First-principles data

* Sr2Pt2Cu (Immm): DFT (r2SCAN) ε$_{2}$^inter(3 eV) 8.5, ε$_{2}$^inter(5 eV) 6.2
* VNi2Cu (P4/mmm): DFT (r2SCAN) ε$_{2}$^inter(0.5 eV) 94, ε$_{2}$^inter(0.75 eV) 60, ε$_{2}$^inter(1 eV) 47, ε$_{2}$^inter(1.25 eV) 37, ε$_{2}$^inter(1.5 eV) 30, ε$_{2}$^inter(2 eV) 23